* orthorhombic ZnGeN2 (Pna21), (010) surface: HSE06, as a correction to r2SCAN ionization potential from the HSE06 hybrid functional 6.80 eV, electron affinity (EA) from the HSE06 hybrid functional 3.55 eV
* layered lithium niobite(0001) surface: HSE06, as a correction to r2SCAN+rVV10 ionization potential from the HSE06 hybrid functional 1.39 eV, electron affinity (EA) from the HSE06 hybrid functional -1.02 eV
* CsGaS2-mC16(010) surface: HSE06, as a correction to r2SCAN+rVV10 ionization potential from the HSE06 hybrid functional 5.47 eV, hybrid-functional (HSE06) electron affinity at the most stable facet 0.96 eV
* Cu3TaSe2S2(110) surface (No. 35), atoms: as cut: HSE06, as a correction to r2SCAN+rVV10 ionization potential from the HSE06 hybrid functional 4.82 eV, electron affinity (EA) from the HSE06 hybrid functional 2.25 eV
* tricalcium aluminate(01-12) surface (No. 166): HSE06, as a correction to r2SCAN+rVV10 (remark: a learned potential puts a cut that couldn't be used 0.11 J/m² lower; the crystal distorts in a learned potential) ionization potential from the HSE06 hybrid functional 4.68 eV, hybrid-functional (HSE06) electron affinity at the most stable facet -0.03 eV
* In3CrO6(21-34) surface (No. 148): HSE06, as a correction to r2SCAN+U+rVV10 ionization potential from the HSE06 hybrid functional 6.48 eV, hybrid-functional (HSE06) electron affinity at the most stable facet 3.46 eV
* LaHBr2(0001) surface (No. 194): HSE06, as a correction to r2SCAN+rVV10 ionization potential from the HSE06 hybrid functional 7.68 eV, electron affinity (EA) from the HSE06 hybrid functional 2.79 eV
* CALYO(110) surface (No. 107): HSE06, with the vacuum from r2SCAN+rVV10 ionization potential from the HSE06 hybrid functional 7.31 eV, electron affinity (EA) from the HSE06 hybrid functional 2.18 eV
* TlAgV2O6 (C2/c), (100) surface, against: SiC: HSE06, as a correction to r2SCAN (remark: about 2.0 eV more on a face of like energy) ionization potential from the HSE06 hybrid functional 6.54 eV, electron affinity (EA) from the HSE06 hybrid functional 2.64 eV
* ordered Cd0.5Zn0.5Te0.75Se0.25(11-1) surface (No. 5): HSE06, as a correction to r2SCAN+rVV10 ionization potential from the HSE06 hybrid functional 5.76 eV, electron affinity (EA) from the HSE06 hybrid functional 3.99 eV
* silicon monosulfide(010) surface (No. 36): HSE06, as a correction to r2SCAN+rVV10 ionization potential from the HSE06 hybrid functional 5.34 eV, electron affinity (EA) from the HSE06 hybrid functional 4.56 eV
* Ag2HgSiTe2Se2(100) surface (No. 5): HSE06, as a correction to r2SCAN+rVV10 ionization potential from the HSE06 hybrid functional 5.15 eV, hybrid-functional (HSE06) electron affinity at the most stable facet 4.08 eV
* CuIn3P2S2(001) surface (No. 115): HSE06, as a correction to r2SCAN+rVV10 ionization potential from the HSE06 hybrid functional 5.73 eV, hybrid-functional (HSE06) electron affinity at the most stable facet 4.68 eV
* AgMg2GaS4(110) surface (No. 121): HSE06, as a correction to r2SCAN+rVV10 (remark: from the mean of two faces 0.3 eV apart) ionization potential from the HSE06 hybrid functional 6.86 eV, electron affinity (EA) from the HSE06 hybrid functional 3.54 eV
* ZnNi9O10(2-21) surface (No. 2): HSE06, as a correction to r2SCAN+U+rVV10 ionization potential from the HSE06 hybrid functional 5.63 eV, hybrid-functional (HSE06) electron affinity at the most stable facet 1.46 eV
* ordered Sb2Te1.5Se1.5(100) surface (No. 8): HSE06, as a correction to r2SCAN+rVV10 (remark: from the mean of two unlike faces) ionization potential from the HSE06 hybrid functional 4.68 eV, electron affinity (EA) from the HSE06 hybrid functional 4.47 eV